Q: What does DFT (PBEsol) give for Zr2Si3C5 (I-4m2)?
A: The ΔE_f is -0.07 eV atom⁻¹.

Q: What does DFT (LDA) give for Al2Ga2P2BiSb (Pmm2) (remark: doubtful: it includes the strain energy of another functional's geometry)?
A: The ΔE_f is -0.17 eV atom⁻¹.